epsilon-In2S3, (0001) facet, film thickness 5.9 Å by HSE06+D3(BJ) → E_vac − E_CBM 4.13 eV
GaAl3AsSb3 (R3m, rhombohedral), (11-20) facet, film thickness 8.6 Å by PBE → E_vac − E_CBM 4.04 eV
In5N2P3 (Imm2, orthorhombic), (1 0 0) facet, film thickness 7.8 Å by PBE → E_vac − E_CBM 4.33 eV
InGaAlAs3 (Imm2, orthorhombic), (0 1 0) facet, film thickness 4.2 Å by r2SCAN+D3(BJ) → E_vac − E_CBM 3.71 eV